DFT-HSE06 run on Al₂Ga₃N₂P₃ [No. 8] finished: theoretical VBM–CBM gap = 0.92 eV